Cs3Au2Br11 (P21/c)
functional: r2SCAN+rVV10
electron DOS mass mde: 2.0 m_e
effective conduction band density of states (300 K): 7.2e+19 cm⁻³
energy of the next conduction band above the lowest one: 0.00 eV
hole mass: 14 m_e
hole density-of-states effective mass: 14 m_e
effective density of states in the valence band at 300 K: 1.3e+21 cm⁻³

BaSrZrS4 (No. 107)
functional: r2SCAN+rVV10
electron DOS mass mde: 0.95 m_e
effective conduction band density of states (300 K): 2.3e+19 cm⁻³
energy of the next conduction band above the lowest one: 0.98 eV
hole mass: 0.91 m_e
hole density-of-states effective mass: 2.0 m_e
effective density of states in the valence band at 300 K: 6.9e+19 cm⁻³

beta-NaBH4 (No. 137)
functional: r²SCAN
electron DOS mass mde: 0.92 m_e
effective conduction band density of states (300 K): 2.2e+19 cm⁻³
energy of the next conduction band above the lowest one: 0.63 eV
hole mass: 2.5 m_e
hole density-of-states effective mass: 3.9 m_e
effective density of states in the valence band at 300 K: 1.9e+20 cm⁻³

Rb2Pb2Ge2O7 (No. 164)
functional: r²SCAN
electron DOS mass mde: 1.0 m_e
effective conduction band density of states (300 K): 2.6e+19 cm⁻³
energy of the next conduction band above the lowest one: 1.60 eV
hole mass: 3.5 m_e
hole density-of-states effective mass: 9.9 m_e
effective density of states in the valence band at 300 K: 7.8e+20 cm⁻³

Rb2Sn2BiSb (No. 156)
functional: r2SCAN+rVV10
electron DOS mass mde: 0.11 m_e
effective conduction band density of states (300 K): 9.2e+17 cm⁻³
energy of the next conduction band above the lowest one: 0.49 eV
hole mass: 0.27 m_e
hole density-of-states effective mass: 0.79 m_e
effective density of states in the valence band at 300 K: 1.8e+19 cm⁻³

SrAgAs (No. 194)
functional: r²SCAN
electron DOS mass mde: 0.039 m_e
effective conduction band density of states (300 K): 2e+17 cm⁻³
energy of the next conduction band above the lowest one: 0.58 eV
hole mass: 0.18 m_e
hole density-of-states effective mass: 0.34 m_e
effective density of states in the valence band at 300 K: 5.1e+18 cm⁻³

RaSrGa4O8 (No. 44)
functional: r²SCAN
electron DOS mass mde: 0.35 m_e
effective conduction band density of states (300 K): 5.2e+18 cm⁻³
energy of the next conduction band above the lowest one: 3.21 eV
hole mass: 4.4 m_e
hole density-of-states effective mass: 7.1 m_e
effective density of states in the valence band at 300 K: 4.8e+20 cm⁻³

ordered Cs0.5K0.5CdP (No. 164)
functional: r2SCAN+rVV10
electron DOS mass mde: 0.12 m_e
effective conduction band density of states (300 K): 1e+18 cm⁻³
energy of the next conduction band above the lowest one: 0.52 eV
hole mass: 0.41 m_e
hole density-of-states effective mass: 1.1 m_e
effective density of states in the valence band at 300 K: 2.8e+19 cm⁻³

CsRbNbI6 (C2)
functional: r2SCAN+rVV10
electron DOS mass mde: 1.2 m_e
effective conduction band density of states (300 K): 3.3e+19 cm⁻³
separation between the lowest conduction band and the next one of the same spin: 0.02 eV
opposite-spin CB edge relative to the overall CB minimum: 0.50 eV
hole mass: 6.2 m_e
hole density-of-states effective mass: 4.8 m_e

AgUF6 (No. 132)
functional: r2SCAN+U
electron DOS mass mde: 21 m_e
effective conduction band density of states (300 K): 2.5e+21 cm⁻³
separation between the lowest conduction band and the next one of the same spin: 0.00 eV
hole mass: 7.7 m_e
hole density-of-states effective mass: 5.6 m_e
effective density of states in the valence band at 300 K: 3.3e+20 cm⁻³

CsHICl (No. 6)
functional: r2SCAN+rVV10
electron DOS mass mde: 0.50 m_e
effective conduction band density of states (300 K): 9e+18 cm⁻³
energy of the next conduction band above the lowest one: 0.44 eV
hole mass: 1.7 m_e
hole density-of-states effective mass: 4.2 m_e
effective density of states in the valence band at 300 K: 2.1e+20 cm⁻³

ordered Cs0.5Rb0.5SeH (No. 87)
functional: r2SCAN+rVV10
electron DOS mass mde: 0.48 m_e
effective conduction band density of states (300 K): 8.3e+18 cm⁻³
energy of the next conduction band above the lowest one: 0.00 eV
hole mass: 1.0 m_e
hole density-of-states effective mass: 1.2 m_e
effective density of states in the valence band at 300 K: 3.4e+19 cm⁻³

Na2CS3 (No. 15)
functional: r²SCAN
electron DOS mass mde: 1.7 m_e
effective conduction band density of states (300 K): 5.5e+19 cm⁻³
energy of the next conduction band above the lowest one: 0.11 eV
hole mass: 1.6 m_e
hole density-of-states effective mass: 5.1 m_e
effective density of states in the valence band at 300 K: 2.9e+20 cm⁻³

CsInNpCl6 (No. 149)
functional: r2SCAN+rVV10
electron DOS mass mde: 16 m_e
effective conduction band density of states (300 K): 1.5e+21 cm⁻³
separation between the lowest conduction band and the next one of the same spin: 0.00 eV
opposite-spin CB edge relative to the overall CB minimum: 0.51 eV
hole mass: 4.3 m_e
hole density-of-states effective mass: 2.2 m_e

Ba2AuF6 (No. 64)
functional: r²SCAN
electron DOS mass mde: 3.3 m_e
effective conduction band density of states (300 K): 1.5e+20 cm⁻³
separation between the lowest conduction band and the next one of the same spin: 0.00 eV
opposite-spin CB edge relative to the overall CB minimum: 1.68 eV
hole mass: 6.5 m_e
hole density-of-states effective mass: 9.6 m_e

NaAg2SbCl8 (No. 2)
functional: r2SCAN+rVV10
electron DOS mass mde: 2.7 m_e
effective conduction band density of states (300 K): 1.1e+20 cm⁻³
energy of the next conduction band above the lowest one: 3.50 eV
hole mass: 7.9 m_e
hole density-of-states effective mass: 11 m_e
effective density of states in the valence band at 300 K: 8.8e+20 cm⁻³